Calculated properties

| compound | symmetry | functional | remark | net spin moment [μB per atom] |
|---|---|---|---|---|
| tetragonal Al₂Ga₂Ni₃ | #139 | r2SCAN meta-GGA | - | 0.0 |
| trigonal MgSi₄C₄O | #156 | r2SCAN+rVV10 | - | 0.0 |
| orthorhombic PdNb | #62 | DFT-LDA | - | 0.0 |
| monoclinic IrPt₅CsTe₂S₁₀ | #10 | r2SCAN+rVV10 | - | 0.0 |
| monoclinic ThCu₂SrS₄ | #12 | r2SCAN meta-GGA | - | 0.0 |
| ZnMnO2 | Pna21 | r2SCAN meta-GGA | - | 0.0 |
| orthorhombic Be₃ZnTe₄ | #31 | HSE06 hybrid DFT | - | 0.0 |
| Cu3TaTe4 | P-43m | r2SCAN meta-GGA | - | 0.0 |
| Th2Mg3Bi3 | P63/mcm | r2SCAN+rVV10 | - | 0.0 |
| tetragonal TcV₄ | #87 | r2SCAN meta-GGA | - | 0.0 |
| monoclinic GeTa₂O₆ | #15 | r2SCAN meta-GGA | - | 0.0 |
| trigonal Hf₃Ni₂S₆ | #157 | r2SCAN meta-GGA | - | 0.0 |
| tetragonal AcBa₄AsS₄ | #87 | r2SCAN+rVV10 | - | 0.0 |
| rhombohedral Ru₄Ge₃Si | #146 | HSE06 hybrid DFT | - | 0.0 |
| wurtzite-derived beryllium silicon nitride | - | r2SCANh | - | 0.0 |
| rhombohedral Co₈FeSc₃ | #160 | r2SCAN meta-GGA | - | 1.1 |
| cubic Th₃Ca₂Na₃F₁₈ | #217 | r2SCAN+rVV10 | - | 0.0 |
| rhombohedral Ga₃TlF₁₂ | #166 | r2SCAN meta-GGA | - | 0.0 |
| triclinic Ga₁₅ZnCu₁₅CaTe₃₂ | #1 | r2SCAN meta-GGA | - | 0.0 |
| rhombohedral Ba₂PF | #166 | r2SCAN meta-GGA | - | 0.0 |
| LuNb4Se8 | P63/mmc | r2SCAN+rVV10 | the magnetic order is undecided | 0.0 |
| cubic Sc₄NiCuS₈ | #216 | r2SCAN meta-GGA | the magnetic order is undecided | 0.1 |
| trigonal LiAsTeO₆ | #163 | r2SCAN+rVV10 | - | 0.0 |
| trigonal ZrCaTeO₆ | #149 | r2SCAN meta-GGA | - | 0.0 |
| K2TiO3 | Cmcm | r2SCAN+rVV10 | - | 0.0 |
| tetragonal Al₃CoTi₂ | #115 | r2SCAN meta-GGA | the magnetic order is undecided | 0.0 |
| cubic Bi₁₂NaO₂₀ | #197 | r2SCAN meta-GGA | the magnetic order is undecided | 0.1 |
| tetragonal AlMnNb₄Si₂ | #140 | r2SCAN meta-GGA | - | 0.0 |
| hexagonal InAuNd | #189 | r2SCAN meta-GGA | 4f moments left out | 0.0 |
| LaYO2 | R-3m | DFT (PBEsol) | - | 0.0 |
| orthorhombic Be₃MgS₄ | #31 | HSE06 hybrid DFT | - | 0.0 |
| La2ScAlO6 | P21/c | r2SCAN meta-GGA | - | 0.0 |